Calculated properties

r2SCAN+rVV10 run on one Nb atom on a free-standing GaSe monolayer missing one Se atom from its upper face, where it lands from above finished: Bader charge of Nb = 0.87 e, Hirshfeld moment of Nb = 0.94 μB, net spin moment = 1 μB, shortest Nb-Ga distance = 2.54 Å, shortest Nb-Se distance = 2.72 Å
r2SCAN on HSE06 geometries run on w-AlN, zirconium atom occupying an aluminum lattice site next to a nitrogen vacancy, charge -1, spin 1/2, about Cs symmetry, nucleus: Al with 4 N at 1.87 to 1.90 Å, 5.3 Å from the atom with the most spin, mean of 2 alike (remark: the sign means little, as η is near 1) finished: quadrupole coupling eQVzz/h of ²⁷Al = 2.08 MHz
rev-vdW-DF2 run on SiH(CH3)3 adsorbed on Ir(111) precovered with 1.9 hfac per nm², 1.61 nm² cell, hfac: hexafluoroacetylacetonate finished: net Bader charge on the adsorbate = 0.34 e, work function change on adsorption = -0.55 eV, highest harmonic wavenumber of the adsorbate = 3067 cm-1
PBEsol ΔSCF on r2SCAN+rVV10 geometries run on β-Si3N4(0001) (6.0 NH2/nm², 6.0 NH/nm²), C atom (in a molecule with no bond to the surface; bonded to 4 C; one of 2 alike) of intact adsorbed 2,2,6,6-tetramethyl-3,5-heptanedione (enol), coverage 0.67 per nm² (remark: not checked against measurements) finished: core-level C 1s binding-energy shift (relative to C bonded to 4 C in gaseous Hthd, a mean over 2 such atoms) = -0.94 eV
r2SCAN+rVV10 run on hydroxylated hexagonal La2O3(0001) at a coverage of 10.0 OH per nm², band of the O-H stretch of weakly hydrogen-bonded OH bonded to three La (the lower in wavenumber of 2 such; one mode per cell) at the reacting site after the step O-HfCl3* + H2O → O-HfCl2(OH)* + HCl (earlier: HfCl4 binds at O-H and loses Cl as HCl), 1.2 nm² cell (remark: such values missed their lab check in r2SCAN+rVV10; one of several forms of this termination; the product may have lower forms) finished: harmonic wavenumber = 3657 cm-1, harmonic wavenumber with D in place of H = 2662 cm-1
HSE06 hybrid DFT run on stibnite Sb2S3 (Pnma), Zr on Sb's site, on the 4c site with 5 S neighbours at a mean 2.70 Å (remark: a lower state may be missing; less sure for a partly filled d or f shell; this method missed its lab check) finished: transition level above valence band (+1/-1) = 1.42 eV, transition level below conduction band (+1/-1) = 0.41 eV
r2SCAN on HSE06 geometries run on HfZrO4 (No. 7), tungsten atom occupying a hafnium lattice site next to interstitial oxygen, polar orthorhombic phase, Hf and Zr in alternate (001) planes, charge +1, spin 1/2, about C1 symmetry, nucleus: Zr with 8 O at 2.13 to 2.46 Å, 4.4 Å from the atom with the most spin (remark: hardly checked against measurements for such a metal; this charge is never the stable one; the isotropic part lacks core polarization; in a test radical the isotropic part was over 25% off the all-electron value) finished: axial ⁹¹Zr hyperfine coupling b (A∥ = a + 2b) = -2.76 MHz
HSE06 hybrid DFT run on Aurivillius-phase SrBi2Ta2O9 (No. 36), molybdenum atom occupying a tantalum lattice site, with the pure elements as reservoirs (remark: a hybrid suits this metal reservoir poorly; not checked against measurements) finished: formation energy with Fermi level in mid gap = 3.26 eV, most stable charge with Fermi level in mid gap = 1 e, formation energy with Fermi level at valence band top (charge +1) = 1.38 eV, formation energy with Fermi level at valence band top (charge 0) = 3.83 eV, formation energy with Fermi level at valence band top (charge -1) = 7.24 eV
CCSD(T)//ωB97X-D3(BJ) run on SnCl3(PH3) + Cl⁻ channel of DEA to gaseous SnCl4(PH3) (remark: not checked against measurements) finished: thermochemical threshold energy at 0 K = -0.03 eV
r2SCAN meta-GGA run on amorphous In-Ga-Zn oxide (In:Ga:Zn = 2:1:3), O atom (bonded to 1 In and 3 Zn; 3.21 Å from the defect) at an O vacancy (charge 0; the missing O was bonded to 1 In and 3 Zn; nearest metals In at 1.4 Å, Zn at 1.9 Å, Zn at 2.0 Å, Zn at 2.2 Å and Zn at 3.2 Å) (remark: not checked against measurements; a learned potential made the glass; with the core hole its sign may differ) finished: initial-state O 1s binding-energy shift (relative to its element's mean in the defect-free film) = -0.15 eV, initial-state O 1s binding-energy shift (relative to the same atom without the defect) = 0.14 eV
HSE06 hybrid DFT run on O vacancy with added H and F near the interface of HfO2/SiO2 on Si(001), 0.1 Å into the amorphous SiO2 from interface 1, the upper (001) face of Si against SiO2 (remark: one site in one model) finished: net spin moment (charge state 0) = 0.00 μB
r2SCAN+rVV10 run on single Cu adatom on the Ta_0.75Cr_0.25 top layer of Ta(110) (remark: this method missed its lab check on metal adatoms; the added element's arrangement is assumed) finished: adsorption energy from the free atom (negative if bound) = -4.012 eV
r2SCAN meta-GGA run on a-InZnO (In:Zn = 2:1), O atom (bonded to 4 In; 3.26 Å from the defect) at interstitial H (charge -1; as H on metal; nearest metals In at 1.8 Å, In at 1.9 Å, Zn at 2.6 Å, In at 3.2 Å and Zn at 3.5 Å) (remark: such values missed their lab check; a learned potential made the glass; usually not the lowest form at this charge) finished: quadrupole coupling C_Q of ¹⁷O = 1.57 MHz, field-gradient asymmetry η = 0.46
HSE06 hybrid DFT run on wurtzite GaN (No. 186), lithium atom occupying a gallium lattice site next to the hydrogen interstitial, charge +1, spin 1, about Cs symmetry, nucleus: N with 3 Ga at 1.95 to 1.99 Å and 1 Li at 2.05 Å, with the most spin, mean of 2 alike finished: principal ¹⁴N hyperfine value (smallest in size) = -5.22 MHz, principal ¹⁴N hyperfine value (middle in size) = -5.55 MHz, principal ¹⁴N hyperfine value (largest in size) = 46.5 MHz, core-polarization part of the isotropic ¹⁴N hyperfine coupling = -17.6 MHz
harmonic transition-state theory on r2SCAN+rVV10//rev-vdW-DF2 run on IrCl(CO)3* + H* → Ir(CO)3* + HCl* over the Al/Ir-terminated (110) face of IrAl at an initial H coverage of 7.8 nm⁻², 1.02 nm² cell (remark: the same calculation in rev-vdW-DF2 missed its lab check on clean surfaces' barriers; a bond is so stretched that an adsorbate may be little more than its pieces; an adsorbed state may be short-lived; the layer rearranges into a higher form than its reference, and a lower one may exist; may be too fast, as any rise to the separated fragments isn't counted) finished: log10 of the forward rate constant in s⁻¹ (200 °C, per site at unit coverages) = -3.8, log10 of the forward rate constant in s⁻¹ (300 °C, per site at unit coverages) = -1.0, log10 of the forward rate constant in s⁻¹ (400 °C, per site at unit coverages) = 1.0
HSE06 + transition-state theory with a kT/h prefactor run on an N vacancy near the interface of pseudomorphic Al0.25Ga0.75N on GaN(0001), 6.2 Å into the GaN from interface 2, the N face, (000-1), of GaN against Al0.25Ga0.75N, total charge +2, reaction: H in the N vacancy → the vacancy + H on a nearby anion (remark: one path at one site in one model; not checked against measurements) finished: log10 of the zero-point-corrected forward rate per second (at 125 °C) = -17.6, log10 of the zero-point-corrected forward rate per second (at 400 °C) = -4.9